Simulation summary

hafnium titanium iridium silicide (HfTiIr2Si4) (Pm, No. 6) by DFT (r2SCAN) → E_f -0.5 eV atom⁻¹